DFT results

monoclinic Sc2CoSiGe (No. 12) by LDA → mean atomic volume 16 Å³ per atom
orthorhombic ordered PbSe0.375S0.375Te0.25 (No. 22) by PET-OMat-S (machine-learned potential) → mean atomic volume 30 Å³ per atom